{"formula": "HfSiAs", "sg": "Pnma", "xc": "r²SCAN", "density [g/cm3]": 8.81, "E_hull (compound itself excluded from the hull) [meV/atom]": 61, "atomisation energy per atom [eV/atom]": 5.34, "Fermi-level density of states [per eV per atom]": 0.39}
{"formula": "β-CdUO4", "xc": "r²SCAN", "density [g/cm3]": 8.05, "E_hull (compound itself excluded from the hull) [meV/atom]": -61, "atomisation energy per atom [eV/atom]": 5.64}
{"formula": "MgAu9", "sg": "No. 10", "xc": "r²SCAN", "density [g/cm3]": 17.02, "E_hull (compound itself excluded from the hull) [meV/atom]": 43}
{"formula": "PtSi39", "sg": "No. 82", "case": "spin-restricted", "xc": "r²SCAN", "density [g/cm3]": 2.66, "atomisation energy per atom [eV/atom]": 4.69}
{"formula": "W2CO2", "sg": "No. 187", "xc": "r²SCAN", "density [g/cm3]": 12.05, "E_hull (compound itself excluded from the hull) [meV/atom]": 33, "atomisation energy per atom [eV/atom]": 7.15, "Fermi-level density of states [per eV per atom]": 0.08}
{"formula": "CuZnS2", "sg": "No. 122", "xc": "r²SCAN", "density [g/cm3]": 4.36, "E_hull (compound itself excluded from the hull) [meV/atom]": 66, "atomisation energy per atom [eV/atom]": 3.39, "Fermi-level density of states [per eV per atom]": 0.74}
{"formula": "AcPdSi3", "sg": "I4mm", "xc": "r²SCAN", "density [g/cm3]": 7.18, "E_hull (compound itself excluded from the hull) [meV/atom]": -8, "atomisation energy per atom [eV/atom]": 5.00, "Fermi-level density of states [per eV per atom]": 0.22}
{"formula": "WIr2", "sg": "C2/c", "xc": "r²SCAN", "density [g/cm3]": 21.47, "atomisation energy per atom [eV/atom]": 7.65, "Fermi-level density of states [per eV per atom]": 0.894}
{"formula": "CrB-type ThCo", "xc": "r2SCAN+rVV10", "density [g/cm3]": 12.02, "E_hull (compound itself excluded from the hull) [meV/atom]": -57, "atomisation energy per atom [eV/atom]": 5.88, "Fermi-level density of states [per eV per atom]": 0.63}
{"formula": "KRh2Ge2", "sg": "I4/mmm", "xc": "r²SCAN", "density [g/cm3]": 6.36, "atomisation energy per atom [eV/atom]": 4.40, "Fermi-level density of states [per eV per atom]": 0.353}
{"formula": "ScPS", "sg": "No. 63", "xc": "r²SCAN", "density [g/cm3]": 3.18, "E_hull (compound itself excluded from the hull) [meV/atom]": 132, "atomisation energy per atom [eV/atom]": 4.92, "Fermi-level density of states [per eV per atom]": 0.17}
{"formula": "tungstenite (WS2)", "sg": "No. 194", "xc": "r2SCAN+rVV10", "density [g/cm3]": 7.58, "E_hull (compound itself excluded from the hull) [meV/atom]": -916, "atomisation energy per atom [eV/atom]": 5.77, "lab value": "density 7.73 g/cm³, cohesive energy 5.78 eV per atom"}
{"formula": "TlMgCl3", "sg": "No. 148", "xc": "r2SCAN+rVV10", "density [g/cm3]": 4.10, "E_hull (compound itself excluded from the hull) [meV/atom]": 58, "atomisation energy per atom [eV/atom]": 3.41}
{"formula": "CdAl2O(BO3)2", "sg": "No. 155", "xc": "r2SCAN+rVV10", "density [g/cm3]": 3.28, "E_hull (compound itself excluded from the hull) [meV/atom]": 54, "atomisation energy per atom [eV/atom]": 6.14}
{"formula": "RbPbBiF6", "sg": "No. 107", "xc": "r²SCAN", "density [g/cm3]": 6.43, "atomisation energy per atom [eV/atom]": 3.90}
{"formula": "PrPS", "sg": "No. 62", "xc": "r²SCAN", "density [g/cm3]": 4.99, "E_hull (compound itself excluded from the hull) [meV/atom]": -59}
{"formula": "orthorhombic MnAl6", "case": "spin-restricted", "xc": "r²SCAN", "density [g/cm3]": 3.44, "atomisation energy per atom [eV/atom]": 3.65, "Fermi-level density of states [per eV per atom]": 0.264, "lab value": "MnAl6 (Cmcm): density 3.31 g/cm³ (X-ray density, X-ray diffraction)"}
{"formula": "BaAl2Te4", "sg": "No. 125", "xc": "r2SCAN+rVV10", "density [g/cm3]": 4.75, "E_hull (compound itself excluded from the hull) [meV/atom]": -69, "atomisation energy per atom [eV/atom]": 3.88}
{"formula": "BaSrFe2O6", "sg": "No. 123", "xc": "r2SCAN+U", "density [g/cm3]": 6.03, "Fermi-level density of states [per eV per atom]": 0.136}
{"formula": "Hf2Se", "sg": "P63/mmc", "xc": "r²SCAN", "density [g/cm3]": 11.56, "E_hull (compound itself excluded from the hull) [meV/atom]": -43, "atomisation energy per atom [eV/atom]": 6.02, "Fermi-level density of states [per eV per atom]": 0.35}
{"formula": "Er2NiBi2", "sg": "No. 160", "xc": "GGA-PBEsol", "density [g/cm3]": 10.88, "Fermi-level density of states [per eV per atom]": 0.18}
{"formula": "Bi2MnO6", "sg": "No. 163", "xc": "r2SCAN+U", "density [g/cm3]": 7.92, "E_hull (compound itself excluded from the hull) [meV/atom]": 36}
{"formula": "TiRh2Cu", "sg": "P4/mmm", "xc": "r²SCAN", "density [g/cm3]": 9.80, "E_hull (compound itself excluded from the hull) [meV/atom]": 10, "atomisation energy per atom [eV/atom]": 5.44, "Fermi-level density of states [per eV per atom]": 0.96}
{"formula": "ThSiO4", "sg": "P21/c", "xc": "r2SCAN+rVV10", "density [g/cm3]": 7.28, "E_hull (compound itself excluded from the hull) [meV/atom]": -16, "atomisation energy per atom [eV/atom]": 7.43, "lab value": "density 7.18 g/cm³ (huttonite, X-ray cell)"}